According to r²SCAN+rVV10 and r²SCAN, Ga2Te2Se (space group Cc) (remark: signs depend on the cell's orientation) has a piezoelectric constant d31 of -0.6 pC/N, a piezoelectric constant d32 of 1.5 pC/N, a piezoelectric constant d33 of 1.6 pC/N and a piezoelectric constant d35 of -3.7 pC/N.
At the r²SCAN+U level, Sr$_{3}$Mn$_{2}$O$_{6}$ (space group I4/mmm, no. 139) (at 300 K) shows an upper cut-off frequency enclosing 50% of the integrated spectral thermal conductivity κ(ω) for 100 nm grains of 105 1/cm and an upper cut-off frequency enclosing 90% of the integrated spectral thermal conductivity κ(ω) for 100 nm grains of 328 1/cm.
At the HSE06+SOC level, hole transport in 15R-silicon carbide shows a Seebeck coefficient (1e+18 cm⁻³ doping, 900 K) of 734 μV K⁻¹, a Seebeck coefficient (1e+19 cm⁻³ doping, 900 K) of 536 μV K⁻¹, a Seebeck coefficient (1e+20 cm⁻³ doping, 900 K) of 339 μV K⁻¹ and a Seebeck coefficient (1e+21 cm⁻³ doping, 900 K) of 152 μV K⁻¹.
According to r2SCAN, Ba$_{2}$TeO$_{5}$ (space group C2, no. 5) has a maximum longitudinal piezoelectric stress coefficient of 0.42 C/m², an absolute value of the hydrostatic piezoelectric charge coefficient of 11.1 pC/N, a largest longitudinal piezoelectric voltage constant of 400 mV m/N, a highest thickness coupling coefficient k_t² of 3.9 %, a maximum squared thickness-shear coupling factor of 13.1 % and a largest thin-film piezoelectric coefficient e$_{31}$,f of 0.65 C/m².